Relaxed structures from a DFT study of interstitial F at the perfect screw dislocation in Si (Fd-3m)

They can include metastable forms and reference structures, such as a clean host or a free molecule. Learned potentials proposed many of the starting structures, and made any amorphous part.

The defect in the dipole's cell (FSi576, charge +1), relaxed in r2SCAN:
577
Lattice="20.3435 -18.8596 1.9249 19.8426 18.8596 -1.9245 0 0 15.3992" pbc="T T T"
Si 28.892 9.818 -0.958
Si 13.285 8.966 -0.689
Si 26.659 9.074 -0.73
Si 13.28 6.61 -0.625
Si 15.504 9.774 -0.551
Si 24.413 13.01 -0.575
Si 17.764 5.877 -0.46
Si 24.439 5.931 -0.53
Si 19.974 9.041 -0.492
Si 22.195 9.846 -0.534
Si 15.504 12.132 -0.519
Si 22.19 12.204 -0.484
Si 19.981 6.685 -0.449
Si 17.723 12.934 -0.444
Si 17.791 3.523 -0.319
Si 17.701 15.289 -0.313
Si 19.912 16.106 -0.292
Si 13.571 -0.452 0.048
Si 15.735 0.364 -0.028
Si 39.06 0.387 0.011
Si 19.852 18.457 -0.046
Si 5.599 0.442 0.079
Si 24.638 -3.512 0.396
Si 13.504 -2.811 0.358
Si 5.488 2.786 0.357
Si 34.527 3.473 0.383
Si 26.864 -2.718 0.534
Si 32.301 2.656 0.499
Si 11.319 -3.701 0.642
Si 7.72 3.509 0.607
Si 11.308 -6.02 0.716
Si 7.712 5.884 0.702
Si 29.143 -6.668 0.841
Si 30.021 6.67 0.841
Si 30.023 9.031 0.918
Si 9.056 -6.683 1.042
Si 9.926 6.652 1.049
Si 9.927 9.017 0.97
Si 31.353 -5.887 1.185
Si 27.752 3.647 1.234
Si 27.777 5.981 1.166
Si 12.161 9.764 1.189
Si 25.546 9.852 1.239
Si 31.342 -3.503 1.285
Si 12.205 2.678 1.349
Si 14.41 5.844 1.345
Si 25.546 12.216 1.3
Si 6.765 -2.664 1.377
Si 16.632 6.646 1.439
Si 23.323 6.71 1.406
Si 16.627 9.003 1.389
Si 23.319 9.067 1.373
Si 18.847 9.807 1.432
Si 14.38 12.915 1.392
Si 4.546 -3.486 1.499
Si 33.579 -2.799 1.531
F 29.235 0.247 1.548
Si 25.56 2.8 1.53
Si 14.425 3.487 1.492
Si 21.104 5.905 1.483
Si 18.84 12.162 1.475
Si 21.058 12.969 1.464
Si 10.287 -0.549 1.602
Si 18.915 2.736 1.639
Si 21.126 3.549 1.616
Si 21.03 15.322 1.603
Si 33.45 -0.456 1.805
Si 23.363 -0.384 1.922
Si 2.199 0.417 1.905
Si 12.406 0.354 1.882
Si 18.987 0.386 1.905
Si 25.538 0.45 1.853
Si 35.684 0.361 1.909
Si 16.781 -0.432 1.954
Si 6.679 -0.339 2.026
Si 19.16 -16.121 2.179
Si 21.371 -15.305 2.2
Si 21.278 -3.54 2.21
Si 16.832 -2.784 2.185
Si 21.349 -12.951 2.331
Si 19.089 -6.7 2.337
Si 21.308 -5.895 2.349
Si 14.619 -3.589 2.289
Si 23.492 -2.728 2.259
Si 35.654 2.704 2.261
Si 4.363 3.575 2.283
Si 16.884 -12.219 2.37
Si 23.568 -12.148 2.407
Si 16.876 -9.86 2.421
Si 23.566 -9.79 2.44
Si 19.098 -9.057 2.379
Si 14.632 -5.943 2.418
Si 14.659 -13.023 2.459
Si 25.789 -6.628 2.516
Si 10.155 -2.772 2.51
Si 12.416 -9.09 2.62
Si 25.786 -8.985 2.578
Si 12.417 -6.741 2.628
Si 28.031 -3.492 2.595
Si 31.174 3.491 2.56
Si 28.027 -5.864 2.706
Si 8.815 2.868 2.653
Si 31.158 5.857 2.694
Si 8.712 0.562 2.93
Si 28.895 9.829 2.897
Si 7.936 -5.865 3.034
Si 11.06 5.849 3.042
Si 32.508 -6.743 3.104
Si 28.919 2.925 3.114
Si 26.665 6.709 3.149
Si 26.666 9.07 3.138
Si 7.947 -3.496 3.153
Si 30.232 -2.754 3.243
Si 11.062 3.483 3.182
Si 13.284 6.634 3.228
Si 13.279 8.996 3.162
Si 28.767 0.629 3.302
Si 24.44 5.935 3.328
Si 15.505 9.781 3.297
Si 22.192 9.84 3.312
Si 15.5 12.138 3.328
Si 24.409 13.001 3.263
Si 34.711 -3.588 3.448
Si 17.757 5.87 3.387
Si 19.976 6.678 3.397
Si 19.971 9.035 3.355
Si 22.188 12.197 3.362
Si 17.718 12.941 3.406
Si 3.396 -2.718 3.481
Si 15.564 2.698 3.473
Si 17.78 3.514 3.525
Si 24.451 3.581 3.458
Si 17.697 15.297 3.538
Si 36.924 -2.784 3.551
Si 22.242 2.768 3.562
Si 19.908 16.109 3.561
Si 3.245 -0.377 3.818
Si 26.698 -0.37 3.793
Si 36.872 -0.431 3.779
Si 15.606 0.356 3.829
Si 22.296 0.417 3.828
Si 39.081 0.386 3.831
Si 19.837 18.459 3.824
Si 13.381 -0.459 3.929
Si 20.104 -0.404 3.855
Si 5.409 0.437 3.896
Si 32.502 0.368 3.873
Si 22.497 -16.093 4.099
Si 18.031 -15.345 4.135
Si 17.95 -3.57 4.125
Si 20.161 -2.755 4.105
Si 13.491 -2.803 4.207
Si 5.475 2.795 4.208
Si 18.007 -12.988 4.274
Si 24.689 -12.931 4.334
Si 20.228 -12.181 4.265
Si 20.22 -9.824 4.307
Si 22.443 -9.021 4.35
Si 15.756 -6.725 4.33
Si 22.434 -6.663 4.3
Si 17.974 -5.924 4.256
Si 24.624 -3.499 4.252
Si 30.429 -0.582 4.324
Si 34.528 3.492 4.251
Si 13.546 -12.238 4.433
Si 15.76 -9.082 4.362
Si 24.657 -5.86 4.399
Si 26.846 -2.696 4.388
Si 32.307 2.689 4.398
Si 26.912 -12.151 4.505
Si 13.541 -9.885 4.499
Si 26.912 -9.796 4.519
Si 11.259 -3.525 4.456
Si 7.66 3.685 4.493
Si 11.267 -5.9 4.553
Si 7.671 6.003 4.568
Si 29.149 -6.687 4.695
Si 30.022 6.657 4.689
Si 29.141 -9.046 4.766
Si 9.931 9.023 4.822
Si 30.021 9.021 4.763
Si 9.052 -6.667 4.9
Si 9.924 6.665 4.894
Si 31.401 -6.022 5.016
Si 27.801 5.908 5.042
Si 31.414 -3.701 5.101
Si 12.162 9.771 5.065
Si 25.532 9.871 5.083
Si 6.773 -2.695 5.197
Si 12.214 2.649 5.226
Si 27.794 3.539 5.158
Si 14.409 5.832 5.192
Si 16.627 9.001 5.237
Si 23.313 9.069 5.223
Si 25.532 12.226 5.15
Si 4.552 -3.502 5.336
Si 14.433 3.47 5.344
Si 21.096 5.908 5.331
Si 16.631 6.642 5.288
Si 23.314 6.713 5.256
Si 18.849 9.807 5.279
Si 18.844 12.164 5.32
Si 14.387 12.911 5.251
Si 21.064 12.973 5.311
Si 33.601 -2.808 5.381
Si 25.568 2.791 5.389
Si 21.041 15.329 5.449
Si 8.692 0.532 5.45
Si 18.905 2.737 5.483
Si 21.116 3.554 5.463
Si 6.573 -0.371 5.73
Si 33.679 -0.449 5.696
Si 18.971 0.386 5.728
Si 25.635 0.449 5.712
Si 16.78 -0.434 5.756
Si 23.427 -0.379 5.777
Si 2.2 0.416 5.801
Si 35.843 0.364 5.77
Si 12.301 0.324 5.875
Si 19.166 -16.124 6.021
Si 21.378 -15.314 6.045
Si 16.825 -2.784 6.025
Si 14.614 -3.593 6.133
Si 21.281 -3.534 6.066
Si 23.495 -2.721 6.122
Si 35.683 2.704 6.106
Si 4.36 3.573 6.138
Si 21.354 -12.959 6.178
Si 16.887 -12.21 6.224
Si 19.1 -9.051 6.232
Si 19.091 -6.695 6.191
Si 21.31 -5.89 6.202
Si 14.666 -13.011 6.323
Si 23.574 -12.157 6.256
Si 16.879 -9.854 6.274
Si 23.565 -9.801 6.289
Si 14.632 -5.948 6.259
Si 12.41 -9.087 6.442
Si 25.792 -9.022 6.422
Si 12.409 -6.73 6.43
Si 25.784 -6.66 6.361
Si 28.01 -3.518 6.427
Si 8.823 2.754 6.36
Si 31.128 3.485 6.436
Si 10.164 -2.882 6.502
Si 28.011 -5.883 6.551
Si 31.14 5.855 6.554
Si 28.891 9.82 6.742
Si 10.268 -0.577 6.779
Si 30.401 -0.619 6.778
Si 7.918 -5.861 6.891
Si 11.044 5.844 6.885
Si 32.51 -6.736 7.001
Si 7.917 -3.496 7.031
Si 30.262 -2.927 6.963
Si 11.031 3.477 7.004
Si 26.647 6.739 6.963
Si 13.287 8.962 7.009
Si 26.655 9.085 6.967
Si 28.921 2.758 7.078
Si 13.281 6.608 7.073
Si 15.505 9.771 7.148
Si 24.412 13.011 7.121
Si 17.762 5.878 7.238
Si 24.434 5.934 7.171
Si 19.98 6.686 7.249
Si 19.973 9.042 7.206
Si 22.194 9.848 7.163
Si 15.507 12.129 7.18
Si 22.189 12.206 7.215
Si 34.717 -3.595 7.302
Si 3.415 -2.718 7.322
Si 15.58 2.707 7.332
Si 24.441 3.58 7.306
Si 17.725 12.932 7.256
Si 36.927 -2.785 7.411
Si 22.231 2.769 7.406
Si 17.789 3.524 7.379
Si 17.705 15.287 7.387
Si 19.915 16.105 7.408
Si 32.434 0.326 7.586
Si 22.268 0.417 7.649
Si 13.57 -0.451 7.746
Si 3.373 -0.375 7.677
Si 20.068 -0.404 7.69
Si 26.66 -0.38 7.721
Si 36.894 -0.435 7.678
Si 15.735 0.365 7.669
Si 39.077 0.388 7.705
Si 19.856 18.456 7.656
Si 5.597 0.441 7.778
Si 22.491 -16.091 7.958
Si 18.048 -15.336 7.982
Si 17.939 -3.565 7.973
Si 20.149 -2.754 7.952
Si 28.776 0.536 7.996
Si 18.017 -12.983 8.122
Si 20.235 -12.179 8.111
Si 22.435 -6.666 8.149
Si 17.965 -5.921 8.105
Si 24.637 -3.511 8.1
Si 13.504 -2.81 8.057
Si 5.487 2.785 8.056
Si 34.534 3.475 8.087
Si 24.691 -12.931 8.193
Si 20.224 -9.824 8.155
Si 15.754 -9.08 8.214
Si 22.445 -9.022 8.198
Si 15.746 -6.724 8.182
Si 24.658 -5.868 8.244
Si 26.857 -2.704 8.247
Si 32.316 2.653 8.21
Si 13.53 -12.227 8.286
Si 13.525 -9.863 8.347
Si 11.32 -3.7 8.341
Si 7.719 3.507 8.306
Si 26.906 -12.133 8.404
Si 26.909 -9.783 8.397
Si 11.308 -6.019 8.416
Si 7.712 5.881 8.402
Si 29.148 -6.682 8.543
Si 30.016 6.677 8.542
Si 29.145 -9.044 8.619
Si 30.023 9.035 8.617
Si 9.056 -6.681 8.741
Si 9.928 9.01 8.672
Si 9.927 6.648 8.75
Si 31.371 -5.935 8.887
Si 27.748 3.691 8.937
Si 27.765 6.011 8.866
Si 12.166 9.747 8.894
Si 25.542 9.861 8.936
Si 31.376 -3.573 8.982
Si 12.205 2.679 9.049
Si 14.41 5.846 9.047
Si 25.544 12.223 8.999
Si 6.764 -2.663 9.076
Si 16.632 6.646 9.14
Si 23.318 6.715 9.105
Si 16.627 9.002 9.09
Si 23.317 9.071 9.072
Si 18.847 9.807 9.132
Si 14.385 12.907 9.095
Si 4.545 -3.485 9.197
Si 33.596 -2.811 9.23
Si 25.565 2.797 9.229
Si 14.425 3.488 9.192
Si 21.1 5.908 9.182
Si 18.84 12.162 9.176
Si 21.057 12.969 9.165
Si 10.287 -0.548 9.301
Si 18.91 2.738 9.338
Si 21.12 3.553 9.316
Si 21.03 15.322 9.305
Si 33.527 -0.463 9.507
Si 25.495 0.438 9.548
Si 23.331 -0.383 9.621
Si 2.202 0.416 9.606
Si 12.407 0.355 9.582
Si 18.977 0.388 9.607
Si 35.736 0.361 9.607
Si 16.774 -0.431 9.655
Si 6.677 -0.339 9.726
Si 19.165 -16.121 9.877
Si 21.375 -15.305 9.899
Si 21.274 -3.542 9.91
Si 16.83 -2.783 9.886
Si 21.351 -12.95 10.03
Si 19.087 -6.701 10.037
Si 21.306 -5.895 10.049
Si 14.618 -3.588 9.989
Si 23.484 -2.725 9.958
Si 35.669 2.705 9.958
Si 4.364 3.574 9.983
Si 16.887 -12.217 10.07
Si 23.569 -12.149 10.106
Si 16.877 -9.86 10.121
Si 23.566 -9.792 10.139
Si 19.099 -9.057 10.079
Si 14.632 -5.942 10.118
Si 14.664 -13.022 10.161
Si 25.79 -6.633 10.214
Si 10.156 -2.771 10.209
Si 31.16 3.493 10.246
Si 12.416 -9.087 10.319
Si 25.786 -8.988 10.277
Si 12.417 -6.739 10.328
Si 28.039 -3.504 10.282
Si 28.027 -5.872 10.403
Si 8.814 2.868 10.354
Si 31.157 5.857 10.389
Si 28.798 0.569 10.498
Si 8.712 0.562 10.63
Si 28.893 9.835 10.596
Si 7.935 -5.863 10.733
Si 11.06 5.848 10.744
Si 32.518 -6.766 10.812
Si 28.914 2.876 10.769
Si 26.654 6.735 10.842
Si 26.661 9.088 10.837
Si 7.947 -3.495 10.852
Si 30.26 -2.809 10.902
Si 11.062 3.482 10.883
Si 13.285 6.633 10.933
Si 13.28 8.994 10.871
Si 24.436 5.94 11.025
Si 15.506 9.779 11
Si 22.192 9.841 11.013
Si 15.5 12.135 11.033
Si 24.41 13 10.965
Si 34.719 -3.597 11.15
Si 24.446 3.585 11.147
Si 17.756 5.871 11.088
Si 19.975 6.679 11.098
Si 19.971 9.035 11.056
Si 22.188 12.198 11.063
Si 17.718 12.94 11.109
Si 3.396 -2.719 11.182
Si 15.564 2.699 11.175
Si 17.779 3.514 11.227
Si 17.695 15.296 11.243
Si 36.929 -2.788 11.253
Si 22.238 2.771 11.26
Si 19.906 16.108 11.265
Si 26.771 -0.345 11.412
Si 3.244 -0.378 11.521
Si 36.886 -0.435 11.489
Si 15.605 0.357 11.532
Si 22.278 0.42 11.525
Si 32.541 0.366 11.527
Si 39.09 0.385 11.537
Si 19.835 18.458 11.533
Si 13.381 -0.458 11.631
Si 20.092 -0.403 11.557
Si 5.409 0.437 11.598
Si 30.432 -0.572 11.716
Si 22.498 -16.094 11.799
Si 18.041 -15.342 11.835
Si 17.949 -3.569 11.825
Si 20.16 -2.754 11.804
Si 24.635 -3.491 11.941
Si 13.491 -2.802 11.907
Si 5.475 2.795 11.908
Si 34.535 3.493 11.943
Si 18.013 -12.986 11.973
Si 24.689 -12.932 12.034
Si 20.232 -12.179 11.965
Si 20.223 -9.822 12.006
Si 22.445 -9.018 12.049
Si 15.756 -6.725 12.03
Si 22.438 -6.66 11.998
Si 17.974 -5.924 11.955
Si 13.544 -12.237 12.13
Si 15.76 -9.081 12.062
Si 24.661 -5.854 12.094
Si 26.855 -2.67 12.058
Si 32.316 2.686 12.067
Si 26.912 -12.153 12.205
Si 13.542 -9.884 12.197
Si 26.911 -9.798 12.218
Si 11.259 -3.523 12.156
Si 7.659 3.685 12.193
Si 11.267 -5.897 12.252
Si 7.671 6.004 12.268
Si 29.148 -6.692 12.392
Si 30.022 6.665 12.378
Si 29.141 -9.05 12.465
Si 9.93 9.026 12.523
Si 30.022 9.026 12.46
Si 9.052 -6.662 12.599
Si 9.923 6.667 12.595
Si 31.402 -6.035 12.716
Si 27.798 5.922 12.716
Si 31.414 -3.718 12.787
Si 27.787 3.56 12.777
Si 12.158 9.778 12.771
Si 25.533 9.872 12.789
Si 6.774 -2.695 12.897
Si 12.214 2.649 12.927
Si 14.41 5.831 12.895
Si 16.628 9 12.939
Si 23.313 9.069 12.924
Si 25.533 12.226 12.854
Si 4.552 -3.502 13.038
Si 14.434 3.469 13.047
Si 21.097 5.909 13.032
Si 16.631 6.641 12.991
Si 23.314 6.713 12.956
Si 18.849 9.806 12.981
Si 18.844 12.163 13.022
Si 14.381 12.915 12.953
Si 21.064 12.972 13.012
Si 33.595 -2.816 13.076
Si 25.573 2.798 13.072
Si 8.692 0.532 13.15
Si 18.907 2.737 13.185
Si 21.117 3.554 13.163
Si 21.041 15.329 13.15
Si 25.658 0.45 13.332
Si 33.663 -0.455 13.382
Si 6.574 -0.372 13.431
Si 18.972 0.386 13.434
Si 16.781 -0.433 13.459
Si 23.442 -0.376 13.451
Si 2.199 0.415 13.506
Si 35.83 0.361 13.47
Si 12.301 0.324 13.576
Si 19.169 -16.125 13.723
Si 21.381 -15.314 13.746
Si 16.826 -2.784 13.726
Si 14.615 -3.592 13.833
Si 21.286 -3.531 13.762
Si 23.503 -2.718 13.811
Si 35.679 2.702 13.802
Si 4.36 3.574 13.839
Si 21.356 -12.958 13.879
Si 16.889 -12.208 13.922
Si 19.102 -9.049 13.931
Si 19.093 -6.693 13.89
Si 21.313 -5.888 13.9
Si 14.668 -13.01 14.018
Si 23.575 -12.156 13.956
Si 16.881 -9.852 13.973
Si 23.566 -9.8 13.988
Si 14.633 -5.946 13.959
Si 12.411 -9.084 14.14
Si 25.793 -9.02 14.12
Si 12.41 -6.728 14.129
Si 25.785 -6.658 14.056
Si 28.004 -3.512 14.096
Si 8.823 2.754 14.06
Si 31.149 3.502 14.106
Si 28.01 -5.877 14.243
Si 10.165 -2.882 14.203
Si 30.409 -0.614 14.17
Si 31.143 5.868 14.242
Si 10.268 -0.577 14.48
Si 7.919 -5.861 14.592
Si 30.247 -2.893 14.616
Si 11.043 5.846 14.585
Si 32.502 -6.724 14.71
Si 7.917 -3.496 14.732
Si 28.919 2.834 14.696
Si 11.03 3.478 14.704
Si 26.656 6.723 14.661
Si 34.706 -3.591 15.004
Si 3.416 -2.719 15.024
Si 15.581 2.705 15.033
Si 24.447 3.576 14.995
Si 36.917 -2.783 15.114
Si 22.237 2.767 15.103
Si 32.372 0.332 15.246
Si 28.709 0.543 15.192
Si 22.297 0.415 15.342
Si 3.374 -0.376 15.379
Si 20.087 -0.403 15.39
Si 26.617 -0.403 15.378
Si 36.869 -0.434 15.386
Si 22.491 -16.091 15.66
Si 18.045 -15.338 15.681
Si 17.944 -3.564 15.672
Si 20.156 -2.753 15.651
Si 18.016 -12.984 15.821
Si 20.234 -12.179 15.811
Si 22.436 -6.665 15.848
Si 17.968 -5.919 15.805
Si 24.691 -12.93 15.893
Si 20.224 -9.824 15.854
Si 15.756 -9.078 15.912
Si 22.445 -9.022 15.897
Si 15.748 -6.722 15.881
Si 24.66 -5.87 15.941
Si 13.534 -12.222 15.981
Si 13.527 -9.859 16.045
Si 26.906 -12.129 16.104
Si 26.909 -9.779 16.096
Si 29.144 -9.034 16.318
